First-principles data

Formula, Functional, E_form [eV/atom], observed
tetragonal barium tungstate, B3LYP, -2.91, formation enthalpy = -402 kcal/mol (298 K)